{"compound": "amorphous ZrO2 film with TiN(001) top and bottom electrodes and 5.2 × 10¹⁴ cm⁻² of extra oxygen", "system": "added O atom (bonded to 6 Ti at 2.19 to 2.21 Å; 4.3 Å into the electrode from the electrode's outer plane) at O on N's site (4.3 Å into the electrode from the electrode's outer plane) in a stack", "method": "LAK ΔSCF on r²SCAN geometries", "remark": "atoms' shifts narrowly missed their lab check; one small model of the interface; the shift's zero is unsure by a few tenths of an eV; includes this model's interface dipole", "O 1s core-level shift relative to the mean binding energy 3 to 5.5 Å from the metal in defect-free amorphous ZrO2 [eV]": 1.62}
{"compound": "initially bare Ag(111), after adsorbing 3.5 Br per nm²", "system": "0.86 nm² cell", "method": "r²SCAN+rVV10", "N_broken (back bonds, per cell)": 0}
{"compound": "ordered Hf0.5Zr0.5O2", "space_group": "Pc", "system": "complex formed by an oxygen vacancy defect and tantalum at the hafnium position, polar orthorhombic phase, Hf and Zr in alternate (001) planes, charge 0, spin 1/2, on the O site with 2 Hf and 2 Zr at a mean 2.19 Å, about C1 symmetry, nucleus: Ta with 6 O at 2.03 to 2.18 Å, part of the defect and with the most spin", "method": "DD-PBE0 on HSE06 geometries", "remark": "transition-metal guests' couplings missed their lab check; the orbital term is left out, and may be large; the isotropic part lacks core polarization", "axial component b of the ¹⁸¹Ta hyperfine tensor (A∥ = A_iso + 2b) [MHz]": -58.2}
{"compound": "NH2/NH-terminated β-Si3N4(0001) (6.0 NH2 nm⁻², 6.0 NH nm⁻²)", "system": "band of the symmetric N-H stretch of NH2 bonded to Hf and N (one mode per cell) at the reacting site after the step N-HfCl3* + N2H4 → N-HfCl2(NHNH2)* + HCl (earlier: HfCl4 binds at N-H and loses Cl as HCl), supercell cross-section 1.5 nm²", "method": "rev-vdW-DF2", "remark": "not checked against measurements; the product may have lower forms", "IR intensity per cell from the dynamic dipole normal to the surface [km/mol]": 0.2}